Simulation summary

tetragonal Ta4Al intermetallic (space group I4/m, no. 87) | WC | density of states within about 0.2 eV of the Fermi energy 0.896 states/eV per atom
AlB6N4P3 (space group R3m) | MACE-MPA-0 (machine-learned potential) | lowest optical phonon frequency at Γ (imaginary shown as negative) 87.93 1/cm
tetragonal LaTi2AlC (lanthanum titanium aluminum carbide) (space group P4/mmm, no. 123) | HSE | VRH shear modulus G 54.06 GPa | modulus of elasticity (Hill average) 138.9 GPa | single-crystal elastic constant C11 198.0 GPa | single-crystal elastic constant C12 108.8 GPa | single-crystal elastic constant C13 31.16 GPa | single-crystal elastic constant C33 231.1 GPa
monoclinic SiGe3O8 (space group P2/m, no. 10) | GGA-PBEsol | lowest optical phonon frequency at Γ (imaginary shown as negative) 162.6 1/cm | average lattice thermal conductivity at room temperature 34.59 W m⁻¹ K⁻¹ | average lattice thermal conductivity of the isotopically pure crystal at room temperature 36.22 W m⁻¹ K⁻¹
Mo4W5 (space group P-3m1), +4.5% shear strain between [1-100] and [0001] | GGA-PBEsol (remark: without LO-TO splitting) | maximum zone-center phonon frequency (no LO-TO splitting) 263 1/cm
trigonal SnSi3 (tin silicide) (space group P-3m1, no. 164) | GGA-PBEsol (remark: without LO-TO splitting) | maximum zone-center phonon frequency (no LO-TO splitting) 465 1/cm
orthorhombic W2Co3Al intermetallic (space group Cmmm, no. 65), -3.6% biaxial strain in the (001) plane, other dimensions held | r²SCAN | density of states within about 0.2 eV of the Fermi energy 0.687 states/eV per atom | strain energy 67.31 meV/atom | mean in-plane normal stress in the tension-positive convention -26.27 GPa
triclinic Be4ZnCd3Se8 (beryllium zinc cadmium selenide) (space group P1, no. 1) | GGA-PBEsol | calculated band gap 1.99 eV